Calculated properties

Task: estimate the RPBE//rev-vdW-DF2 result for the elementary step CH$_{2}$CC* + O* → CHCC* + OH* on Ru(0001) (remark: not checked against measurements).
Answer: reaction energy (each species adsorbed separately) 0.79 eV

Q: What does r²SCAN+rVV10//rev-vdW-DF2 give for Si(CH$_{3}$)$_{2}$(OC(CH$_{3}$)(CHC(CH$_{3}$)(O)))* dissociation to CH$_{3}$* + Si(CH$_{3}$)(OC(CH$_{3}$)(CHC(CH$_{3}$)(O)))* on the (110) facet of molybdenum (remark: not checked against measurements)?
A: The reaction energy (each species adsorbed separately) is -0.47 eV.

Task: estimate the HSE06-D3(BJ)//r²SCAN+rVV10 result for the reaction O-H* + HfCp(NMe2)3 → O-Hf(C5H5)(NMe2)2* + HNMe2 (HfCp(NMe2)3 = (cyclopentadienyl)tris(dimethylamido)hafnium) at a full inhibitor layer of acetic acid (bound by AcOH + OH* → C2H3O2* + H2O; 3.4 per nm²), less one molecule per cell, on amorphous SiO2 with 4.1 OH per nm² (1.45 nm² cell) (remark: not checked against measurements; one patch of a glass that a learned potential made; the slab has a lower form).
Answer: reaction energy (from the separated reactants to the adsorbed products) -1.51 eV and reaction energy (from the separated reactants to the separated products) -1.24 eV

Task: estimate the optB88-vdW//rev-vdW-DF2 result for the splitting of surface-bound NH$_{3}$ into surface-bound NH$_{2}$ and H on the rhodium (111) surface already carrying 1.9 cyclopentadienyl ligands per square nanometer (A = 1.57 nm²) (remark: not checked against measurements).
Answer: reaction energy (each species adsorbed separately) 0.14 eV